Calculated properties

Formula  Case  Theory  Remark  Result
α-cristobalite SiO2(101) slab with single (Q3) silanols at a coverage of 4.9 nm⁻²  C atom (in C4H12NSi; bonded to 3 H and C; one of 3 alike) of the adsorbed product of the step O-H* + SiH2(NHtBu)2 → O-SiH2(NHtBu)* + tBuNH2, 0.61 nm⁻² coverage  r²SCAN on r²SCAN+rVV10 geometries  the product may have lower forms  Bader charge of C (ground state) 0.02 e; Bader charge of C (with the core hole, counting its charge) -1.10 e; adsorbate's gain of Bader electrons with the core hole (which overstates the charge transfer) 0.07; range of the initial-state C 1s shifts over the like atoms (highest less lowest) 0.22 eV
rock-salt GaN co-doped with 8.33 at.% Zn and 4.17 at.% Nb (cation basis)  zero external stress, random alloy modelled by one Ga42Zn4Nb2N48 SQS  LDA  the same calculation in r2SCAN+rVV10 missed its lab check  energy relative to the wurtzite phase 778.8 meV per formula unit
beta-gallium oxide  substitutional barium on the gallium site (Ba_Ga), 4i lattice site, nearest-neighbour shell of 4 O atoms, mean separation 1.85 Å  DD-RSH-CAM  this charge state isn't settled  distance from the Ba atom to its nearest neighbour, O (charge +3) 2.47 Å; displacement of the Ba atom from the lattice site (charge +3) 1.17 Å
amorphous In2O3  O atom (bonded to 3 In; 2.41 Å from the defect) at an O vacancy (charge 0; the missing O was bonded to 4 In; nearest metals In at 1.8 Å, In at 2.2 Å, In at 2.9 Å, In at 3.0 Å and In at 3.1 Å)  HSE06 on r²SCAN geometries  such values missed their lab check; a learned potential made the glass; it may ionize in a larger cell; includes a lasting rearrangement of the glass  quadrupole coupling C_Q of ¹⁷O 6.55 MHz